Q: What does r2SCAN give for Y2Ni4As3P [P-4m2]?
A: The average Bader volume per Y atom is 14.8 Å^3, the average Bader volume per Ni atom is 12.9 Å^3, the average Bader volume per As atom is 19.0 Å^3 and the average Bader volume per P atom is 16.9 Å^3.

Task: estimate the r²SCAN+U result for Ba3Fe2PdO9 [P-3m1].
Answer: average Bader volume per Ba atom 20.2 Å^3, average Bader volume per Fe atom 7.2 Å^3, average Bader volume per Pd atom 10.7 Å^3 and average Bader volume per O atom 11.7 Å^3

Q: What does r²SCAN+rVV10 give for C9H16O4 [C2/c]?
A: The average Bader volume per C atom is 7.5 Å^3, the average Bader volume per H atom is 5.8 Å^3 and the average Bader volume per O atom is 15.8 Å^3.

Task: estimate the r2SCAN result for TiFePtAl [F-43m].
Answer: average Bader volume per Ti atom 9.2 Å^3, average Bader volume per Fe atom 14.8 Å^3, average Bader volume per Pt atom 25.3 Å^3 and average Bader volume per Al atom 6.3 Å^3

Task: estimate the r2SCAN result for V6FeSi [Pm-3].
Answer: average Bader volume per V atom 11.2 Å^3, average Bader volume per Fe atom 16.0 Å^3 and average Bader volume per Si atom 17.5 Å^3

Task: estimate the r2SCAN result for Hf3Ti2Bi4 [C2/m].
Answer: average Bader volume per Hf atom 18.3 Å^3, average Bader volume per Ti atom 14.9 Å^3 and average Bader volume per Bi atom 31.1 Å^3

Q: What does r2SCAN give for HfZrFeSi2 [C2/m]?
A: The average Bader volume per Hf atom is 14.0 Å^3, the average Bader volume per Zr atom is 15.3 Å^3, the average Bader volume per Fe atom is 13.7 Å^3 and the average Bader volume per Si atom is 18.4 Å^3.

Q: What does r2SCAN give for Sr3Ni3Zn [Cmcm]?
A: The average Bader volume per Sr atom is 21.1 Å^3, the average Bader volume per Ni atom is 24.1 Å^3 and the average Bader volume per Zn atom is 22.8 Å^3.

Task: estimate the r²SCAN+rVV10 result for Rb2KLaBr6 [P21/c].
Answer: average Bader volume per Rb atom 29.8 Å^3, average Bader volume per K atom 21.4 Å^3, average Bader volume per La atom 21.5 Å^3 and average Bader volume per Br atom 45.9 Å^3

Q: What does r²SCAN+rVV10 give for RbTlBeCl4 [P21/m]?
A: The average Bader volume per Rb atom is 25.9 Å^3, the average Bader volume per Tl atom is 32.6 Å^3, the average Bader volume per Be atom is 1.8 Å^3 and the average Bader volume per Cl atom is 31.7 Å^3.

Task: estimate the r2SCAN result for IrCu5Ga2 [Pbam].
Answer: average Bader volume per Ir atom 18.3 Å^3, average Bader volume per Cu atom 11.6 Å^3 and average Bader volume per Ga atom 11.9 Å^3

Q: What does r²SCAN+rVV10 give for K3Gd(C2O4)3·3H2O [P-1]?
A: The average Bader volume per K atom is 19.5 Å^3, the average Bader volume per Gd atom is 13.7 Å^3, the average Bader volume per H atom is 1.9 Å^3, the average Bader volume per C atom is 4.9 Å^3 and the average Bader volume per O atom is 16.4 Å^3.

Task: estimate the r2SCAN result for Sr2VS4 [Pnma].
Answer: average Bader volume per Sr atom 19.6 Å^3, average Bader volume per V atom 10.0 Å^3 and average Bader volume per S atom 30.9 Å^3

Q: What does r2SCAN give for CaPt5P2 [Immm]?
A: The average Bader volume per Ca atom is 12.8 Å^3, the average Bader volume per Pt atom is 18.7 Å^3 and the average Bader volume per P atom is 13.1 Å^3.

Q: What does r²SCAN+rVV10 give for PbIn2Br4 [C2/m]?
A: The average Bader volume per Pb atom is 25.2 Å^3, the average Bader volume per In atom is 29.0 Å^3 and the average Bader volume per Br atom is 36.6 Å^3.

Task: estimate the r2SCAN result for YNi4As [Cmmm].
Answer: average Bader volume per Y atom 14.2 Å^3, average Bader volume per Ni atom 12.8 Å^3 and average Bader volume per As atom 16.8 Å^3

Task: estimate the r²SCAN+rVV10 result for Eu4OBr6 [P63mc].
Answer: average Bader volume per Eu atom 20.2 Å^3, average Bader volume per O atom 15.0 Å^3 and average Bader volume per Br atom 34.6 Å^3

Q: What does r2SCAN give for Sr2IrPt3Si4 [P-4m2]?
A: The average Bader volume per Sr atom is 16.4 Å^3, the average Bader volume per Ir atom is 22.7 Å^3, the average Bader volume per Pt atom is 24.3 Å^3 and the average Bader volume per Si atom is 12.8 Å^3.

Task: estimate the r2SCAN result for MgIrGa [I212121].
Answer: average Bader volume per Mg atom 5.9 Å^3, average Bader volume per Ir atom 26.5 Å^3 and average Bader volume per Ga atom 15.4 Å^3

Q: What does r²SCAN+rVV10 give for TlSe2F9 [P-1]?
A: The average Bader volume per Tl atom is 27.8 Å^3, the average Bader volume per Se atom is 12.2 Å^3 and the average Bader volume per F atom is 14.3 Å^3.

Task: estimate the r2SCAN result for russellite BWO.
Answer: average Bader volume per Bi atom 18.5 Å^3, average Bader volume per W atom 9.0 Å^3 and average Bader volume per O atom 13.1 Å^3

Task: estimate the r2SCAN result for Zr2NiSi3 [Fmmm].
Answer: average Bader volume per Zr atom 14.1 Å^3, average Bader volume per Ni atom 16.0 Å^3 and average Bader volume per Si atom 16.9 Å^3

Q: What does r²SCAN+rVV10 give for Zn(dca)2 [Pnma]?
A: The average Bader volume per Zn atom is 11.4 Å^3, the average Bader volume per C atom is 7.1 Å^3 and the average Bader volume per N atom is 20.3 Å^3.

Task: estimate the r2SCAN result for KBi3O4I2 [Amm2].
Answer: average Bader volume per K atom 18.6 Å^3, average Bader volume per Bi atom 21.4 Å^3, average Bader volume per O atom 14.6 Å^3 and average Bader volume per I atom 43.8 Å^3

Q: What does r2SCAN give for Sc4RhPd2 [Cmmm]?
A: The average Bader volume per Sc atom is 12.1 Å^3, the average Bader volume per Rh atom is 30.0 Å^3 and the average Bader volume per Pd atom is 28.7 Å^3.

Task: estimate the r²SCAN+rVV10 result for HoICl2 [C2/m].
Answer: average Bader volume per Ho atom 15.3 Å^3, average Bader volume per I atom 51.1 Å^3 and average Bader volume per Cl atom 33.3 Å^3

Q: What does r²SCAN+U give for Na3LiCuTeO6 [C2]?
A: The average Bader volume per Na atom is 7.8 Å^3, the average Bader volume per Li atom is 3.1 Å^3, the average Bader volume per Cu atom is 9.7 Å^3, the average Bader volume per Te atom is 8.6 Å^3 and the average Bader volume per O atom is 14.4 Å^3.

Q: What does r²SCAN+rVV10 give for PtGeSe4 [C2/m]?
A: The average Bader volume per Pt atom is 17.3 Å^3, the average Bader volume per Ge atom is 13.1 Å^3 and the average Bader volume per Se atom is 25.8 Å^3.

Task: estimate the r2SCAN result for Li2AgIn8 [P4/mmm].
Answer: average Bader volume per Li atom 4.2 Å^3, average Bader volume per Ag atom 22.0 Å^3 and average Bader volume per In atom 28.5 Å^3

Q: What does r2SCAN give for V2NiPd6 [Fmmm]?
A: The average Bader volume per V atom is 9.7 Å^3, the average Bader volume per Ni atom is 11.4 Å^3 and the average Bader volume per Pd atom is 16.0 Å^3.

Q: What does r²SCAN+rVV10 give for CaLa2Te4 [Cmcm]?
A: The average Bader volume per Ca atom is 16.3 Å^3, the average Bader volume per La atom is 23.6 Å^3 and the average Bader volume per Te atom is 48.7 Å^3.

Task: estimate the r²SCAN+rVV10 result for LiTl2LaBr6 [P21/c].
Answer: average Bader volume per Li atom 4.0 Å^3, average Bader volume per Tl atom 31.7 Å^3, average Bader volume per La atom 21.3 Å^3 and average Bader volume per Br atom 38.5 Å^3